monoclinic (P21/c) ZrO2 with Be on 3.12% of the cation sites and compensating vacancies on 1.56% of the O sites, clamped to the polar phase's (111) plane at +2% biaxial strain, in its own lowest orientation, one quasi-random Zr31BeO63 cell
functional: GGA-PBEsol
remark: not checked against measurements
energy relative to the polar Pca21 film: -26.7 meV per formula unit

diamond cubic silicon in Fd3̄m, Bi–Pt complex (Bi_Si–Pt_Si), net spin 1 μB at charge 0 and 0 μB at charge -1, in a metastable form at charge -1
functional: HISS
remark: the spin is unsure; such barriers missed their lab check, and real ones can be far lower
Marcus capture barrier (electron capture at charge 0): 0.21 eV

wurtzite AlN in P63mc, C on N's site next to Zr on Al's site, charge 0
functional: r²SCAN
remark: such values missed their lab check, which had only other elements
initial-state Al 2p binding-energy shift from the perfect crystal (mean over 3 atoms 2.4 Å from the defect's centre): -0.42 eV
initial-state Al 2p binding-energy shift from the perfect crystal (mean over 3 atoms 3.9 Å from the defect's centre): 0.13 eV
initial-state Al 2p binding-energy shift from the perfect crystal (one atom 4.0 Å from the defect's centre): 0.02 eV
initial-state Al 2p binding-energy shift from the perfect crystal (one atom 5.9 Å from the defect's centre): 0.24 eV

solid In2(C8H18As)2(Et)4 (C8H18As has SMILES CC(C)(C)[As-]C(C)(C)C), molecular crystal, space group P2/c, 2 formula units per primitive cell
functional: PBE0-D4//rev-vdW-DF2
remark: the same calculation in rev-vdW-DF2 missed its lab check on differences between like compounds; melting and decomposition are ignored; this method overstates metal-organics' vapor pressures, on average over tenfold
log10 of the vapor pressure in Pa (25 °C): -3.2
log10 of the vapor pressure in Pa (150 °C): 3.2
log10 of the vapor pressure in Pa (200 °C): 4.8
log10 of the vapor pressure in Pa (250 °C): 6.1
sublimation temperature at a vapor pressure of 1 Torr: 394 K

hydroxylated m-HfO₂(1̄11) (terminal OH 2.3 nm⁻², bridging OH 2.3 nm⁻²) with 3.1 nm⁻² of OH then replaced by Cl, one impact of a neutral 25 eV Ar atom, incident along the normal, aimed at a point 0.1 Å from the highest Hf atom, on a line that passes 1.87 Å from O at the top and 0.10 Å from Hf 1.0 Å below the top, slab at 0 K
functional: r²SCAN molecular dynamics
remark: not checked against measurements; the total energy wasn't well conserved; one trajectory, not a mean
kinetic energy of the reflected Ar: 11.02 eV
share of its energy that the reflected Ar keeps: 44.1 %

a-InGaZnO (In:Ga:Zn = 4:2:3), O atom (of a hydroxyl; neighbours Ga at 2.11 Å (which has 6 O), In at 2.18 Å (6 O), In at 2.51 Å (6 O); H at 1.008 Å; 1.01 Å from the defect) at interstitial H (charge +1; as a hydroxyl; nearest metals Ga at 2.5 Å, In at 2.5 Å, In at 2.6 Å, Ga at 2.7 Å and In at 2.8 Å), 1 eV broadening, energy scale calibrated to ZnO's measured peak
functional: r²SCAN with a full core hole
remark: not checked against measurements; a learned potential made the glass
peak cross-section of the O K-edge absorption (1st of 2 peaks): 0.66 Mb
peak cross-section of the O K-edge absorption (2nd of 2 peaks): 1.54 Mb

low quartz (silicon dioxide), Al–Li complex (Al_Si–Liᵢ), charge -1, spin 1/2, about C1 symmetry, nucleus: O with 2 Si at 1.60 to 1.63 Å, 3.34 Å from the atom with the most spin
functional: HSE
remark: this charge is never the stable one
principal ¹⁷O hyperfine value (smallest in size): -93.8 MHz
principal ¹⁷O hyperfine value (middle in size): -94.5 MHz
principal ¹⁷O hyperfine value (largest in size): -108 MHz
core-polarization part of the isotropic ¹⁷O hyperfine coupling: 1.60 MHz

α-germanium monoselenide in Pnma, Ga on the Ge site (Ga_Ge)
functional: DD-RSH-CAM
remark: a charge may not be stable; this method missed its lab check
transition level above valence band (0/-1): 0.49 eV

organosilicate glass (SiCOH) with CH2 as a quarter of its bridges (modelled as Si32C16O48H32), reaction Si-O + CH3OH → Si-OCH3 + H-O of one molecule with one Si-O bond, at one 1.62 Å bond picked as typical, with the attacked Si bonded to 4 O, and the leaving O to 2 Si at an angle of 128° to the bond, with the molecule beside it, before it reacts
functional: r²SCAN+rVV10
remark: the glass is a bond-switching model
Bader charge of the attacked Si: 3.27 e
Bader charge of the leaving O: -1.64 e
Bader charge of the molecule's O: -1.19 e
Bader charge of the transferred H: 0.62 e

β-silicon nitride, Si–Ti complex (Si_N–Ti_Si), in its lowest form at each charge
functional: r²SCAN
remark: the spin is unsure; the supercell may bias an open shell's anisotropy; not checked against measurements
lowest principal value of the elastic dipole (positive if it expands the crystal) (charge +2, Fermi level at the valence band top): -1.2 eV
middle principal value of the elastic dipole (positive if it expands the crystal) (charge +2, Fermi level at the valence band top): 0.1 eV
highest principal value of the elastic dipole (positive if it expands the crystal) (charge +2, Fermi level at the valence band top): 16.1 eV

hfac loss from BOC(CF₃)(CHC(CF₃)(O))* to give B* and hfac* on Ir(100), hfac: hexafluoroacetylacetonate
functional: r²SCAN+rVV10//rev-vdW-DF2
remark: not checked against measurements
reaction energy (each species adsorbed separately): -0.13 eV

shorted MFM stack of RuAl(110)/o-Hf₀.₅Zr₀.₅O₂(001) (Pca21)/RuAl(110), 8 cation planes thick, ordered alloy, CsCl-type RuAl strained to fit the film, abrupt single-domain model, polarization counted from cubic fluorite, with 1/2 O added and 1/2 H added for each outermost cation at its top interface, polarized toward the top interface
functional: RPBE on r²SCAN+rVV10 geometries
remark: the same calculation in HSE06 missed its lab check
electron barrier (interface that the polarization points away from): 1.44 eV
electron barrier (interface that the polarization points toward): 1.69 eV
hole barrier (interface that the polarization points away from): 2.71 eV
hole barrier (interface that the polarization points toward): 2.46 eV

wurtzite-phase GaN(0001) capacitor with RuO₂-terminated SrRuO₃(001) top and bottom electrodes shorted together, 8 cation planes thick, cubic perovskite SrRuO3 strained to fit the film, single domain
functional: r²SCAN+rVV10
remark: not checked against measurements
mean out-of-plane polar cation-anion offset in the bulk: 0.64 Å

RuCp2 adsorbed on 4H-SiC(000-1), with one H on each top C atom, coverage 1.02 per nm², intact
functional: HSE06-D3//r²SCAN+rVV10
remark: not checked against measurements
adsorption energy (negative if bound): -0.62 eV

a-InGaZnO (In:Ga:Zn = 3:2:1), O atom (bonded to 2 In and 1 Ga at 1.87 to 2.13 Å), defect-free, quenched sample 3
functional: LAK on r²SCAN geometries
remark: such values missed their lab check; a learned potential made the glass
quadrupole coupling C_Q of ¹⁷O: 5.55 MHz

hydroxylated (0001) surface of hexagonal La₂O₃ with 10.0 OH groups per nm², Al atom (in C2H5Al; bonded to C, and to 3 O of the surface) of the adsorbed product of the step O-H* + O-AlEt2* → (O)2AlEt* + C2H6 (earlier: AlEt3 monomer binds at O-H and loses Et as C2H6), coverage 0.83 per nm²
functional: r²SCAN on r²SCAN+rVV10 geometries
remark: one of several forms of this termination; the surface is metastable, as it has a lower form; the product may have lower forms
Bader charge of Al (ground state): 2.40 e

V_O near the a-SiO₂/a-InGaZnO₄ interface, 5.6 Å into the amorphous SiO2 from interface 2
functional: TASK
remark: one site in one model; shallow levels aren't counted
stable charge with the Fermi level at the VBM of amorphous InGaZnO4: 2 e
stable charge with the Fermi level at the CBM of amorphous InGaZnO4: 0.00 e

breaking of the Zr-O bond in a cluster model of ZrO₂, Zr(OH)F₂-OZr(OH)₃, on reaction with F⁻ in the aqueous phase, 3 further explicit waters, etchant at 1 mol/L, a path on which the metal first binds the new group
functional: ωB97M-V/SMD//B3LYP-D4
remark: this method missed its lab check; the change with temperature is unreliable; the metal has fewer neighbors than in many solids, so may react far more easily than its film; the metal may hold too few waters; ωB97M-V's barriers on metals are below measured ones; forms with a further bridge, which can be much lower, were left out
Gibbs energy barrier at 80 °C (largest rise from the reactants or any minimum reached first): 64.6 kJ/mol
log10 of the Eyring rate per bond in s⁻¹ (80 °C, 1 mol/L of etchant): 3.3

rock-salt magnesia, B–Ti complex (B_Mg–Ti_Mg), charge +1, spin 1, about C1 symmetry, nucleus: Ti with 6 O at 2.08 to 2.25 Å, part of the defect and with the most spin
functional: r²SCAN on HSE06 geometries
net spin on the atom (in its Voronoi cell): 1.633 electrons

WOF₄ on Si-terminated tetragonal WSi₂(112) in the presence of preadsorbed iodine (5.6 × 10¹⁴ atoms/cm²), 1.24 nm² cell
functional: rev-vdW-DF2
remark: the surface itself rearranges; the layer has a lower arrangement that the search missed; may include a further rebuilding of the surface
net Bader charge on the adsorbate: -0.15 e
work function change on adsorption: 0.33 eV
highest harmonic wavenumber of the adsorbate: 1024 cm-1

dissociation step *HCOOH → *HCO + *OH on O/Ru(0001) with 5.9 O atoms per nm² already on the surface, 1.02 nm² cell
functional: harmonic transition-state theory on optB88-vdW//rev-vdW-DF2
remark: the same calculation in rev-vdW-DF2 missed its lab check on clean surfaces' barriers; the barrier may be too high, as the path starts above the reactants' lowest state; any barrier to entering the layer is left out
log10 of the reaction probability per collision from the gas (300 °C, if the layer doesn't block it): -3.0

bare GaN (101̄0) substrate, C atom (bonded to 3 H and Al; one of 2 alike) of intact adsorbed AlMe3, coverage 1.01 per nm²
functional: r²SCAN ΔSCF on r²SCAN+rVV10 geometries
remark: its lab check passed, but had no case like this; partly dissociated, with a bond stretched by over 18%; at best metastable, as a reacted form is lower
core-level C 1s binding energy (from the vacuum level of the adsorbate-free surface, calibrated to one measured line): 288.36 eV

PH₃ on unpassivated, bare Ag(111), coverage 0.87 per nm², intact
functional: rev-vdW-DF2
remark: the same calculation in r2SCAN+rVV10 missed its lab check
adsorption energy (negative if bound): -0.51 eV

Ag at the Σ5 (310)[001] symmetric tilt boundary in body-centred cubic Mo, substituting for Mo, 1.27 solute atoms per nm²
functional: r²SCAN
shortest Ag-Mo distance: 2.67 Å
Bader charge of the Ag solute: -0.56 e
expansion normal to the boundary, relative to the clean one: 0.02 Å

bare Rh(111) slab, Al atom (bonded to 3 N, and to 3 Rh of the surface) of intact adsorbed Al(NMe2)3, coverage 1.01 per nm²
functional: RPBE ΔSCF on r²SCAN+rVV10 geometries
remark: not checked against measurements
core-level Al 2p3/2 binding-energy shift (relative to Al bonded to 3 N in gaseous Al(NMe2)3, after adding the adsorbate-free surface's work function): -0.26 eV

reaction Cu(hfac)(vtms)* → Cu(hfac)* + vtms* on Al-terminated θ-CuAl2(001) precovered with 13.7 H per nm², 1.83 nm² cell, hfac: hexafluoroacetylacetonate, vtms: vinyltrimethylsilane, SiC5H12
functional: optB88-vdW//rev-vdW-DF2
remark: the same calculation in rev-vdW-DF2 missed its lab check on clean surfaces' barriers; the surface itself rearranges; the layer rearranges into a higher form than its reference, and a lower one may exist; it may split as it lands; the barrier may be far too high, as the path may not begin at the reactant's lowest pose; the saddle has no imaginary mode on a rigid slab; may include a further rebuilding of the surface; further bonds break past the saddle
activation barrier from the adsorbed reactant: 1.36 eV

the aqueous cleavage of the Ga-N bond of Ga(OH)2(H2O)-NHGa(OH)2(H2O) (a cluster model of GaN) by HF2⁻, 3 further explicit waters, etchant at 1 mol/L, a path on which the metal first binds the new group
functional: ωB97M-V/C-PCM//B3LYP-D4
remark: this method missed its lab check; the metal has fewer neighbors than in many solids, so may react far more easily than its film; the metal may hold too few waters; ωB97M-V's barriers on metals are below measured ones; forms with a further bridge, which can be much lower, were left out
Gibbs energy barrier at 25 °C (largest rise from the reactants or any minimum reached first): 46.7 kJ/mol
log10 of the Eyring rate per bond in s⁻¹ (25 °C, 1 mol/L of etchant): 4.6

excess Li atom in non-crystalline TiN, relaxed from the largest voids, mean over sites
functional: RPBE on r²SCAN geometries
remark: not checked against measurements; a learned potential made the glass; the glass settled further at some sites; an estimate, as the glass settled further at some sites
solution energy (against bulk Li): -0.33 eV

first transition state in the aqueous cleavage of the Si-Si bond of SiH(OH)-Si on an edge of a ten-atom cage cut from silicon and capped with H, as on a (100) face (a cluster model of silicon) by acid hydrolysis with H3O⁺, 3 further explicit waters, etchant at 1 mol/L, direct path with no adduct; at this point: Si-O forms, Si-Si breaks and H transfer
functional: B3LYP-D4/C-PCM
Si-Si distance (bond to the leaving group): 3.493 Å
magnitude of the imaginary frequency: 45 cm-1
Si-O distance (forming bond): 1.692 Å
angle between the forming bond and the bond to the leaving group: 170 degrees

yttrium aluminum garnet (Y₃Al₅O₁₂), Au on the Al site (Au_Al), on the 24d site with 4 O neighbours at a mean 1.77 Å
functional: DD-RSH-CAM
remark: spin-orbit coupling matters here, and is left out; less sure for a partly filled d or f shell; the host's gap may be too wide
transition level above valence band (+1/0): 2.81 eV
transition level below conduction band (+1/0): 5.27 eV
transition level above valence band (0/-1): 3.89 eV
transition level below conduction band (0/-1): 4.19 eV
transition level above valence band (-1/-2): 4.61 eV
transition level below conduction band (-1/-2): 3.47 eV

graphite(0001), one impact of a neutral 80 eV Ar atom, incident along the normal, aimed at a point 0.1 Å from the middle of the widest gap between the top atoms, on a line that passes 1.32 Å from C at the top and 1.36 Å from C at the top, slab at 0 K, depths below the host's highest atom, negative above it
functional: r²SCAN molecular dynamics
remark: one trajectory, not a mean
gain in potential energy (at 20.2 fs): 39.15 eV
gain in potential energy (at 26.8 fs): 39.35 eV
gain in potential energy (at 149 fs): 44.99 eV
gain in potential energy (at 324 fs): 35.11 eV
gain in potential energy (at 506.3 fs): 26.26 eV
gain in potential energy (at 699.1 fs): 28.36 eV

amorphous Ga₂O₃, O atom (bonded to 3 Ga; 2.46 Å from the defect) at an O vacancy (charge +2; the missing O was bonded to 4 Ga; nearest metals Ga at 2.1 Å, Ga at 2.2 Å, Ga at 2.3 Å, Ga at 2.5 Å and Ga at 3.4 Å)
functional: r²SCAN
remark: such values missed their lab check; a learned potential made the glass
quadrupole coupling C_Q of ¹⁷O: 5.66 MHz
field-gradient asymmetry η: 0.87